Ca6AuZn5 (Cmmm) was studied in HSE06 (remark: doubtful: it includes the strain energy of another functional's geometry), where its formation energy equals -0.3 eV/atom. Within HSE06, cubic ordered Nb₃Te₀.₅Se₀.₅ (Pm3̄, no. 200) is found to have a formation energy of -0.3 eV/atom. Within optB88-vdW, Ti2W5 (R-3m) is found to have a formation energy of -0.1 eV/atom. Within r²SCAN, rhombohedral nickel subselenide is found to have a formation energy of -0.3 eV/atom. In experiments on it, the formation enthalpy is -179.5 kJ/mol (298.15 K, direct reaction calorimetry).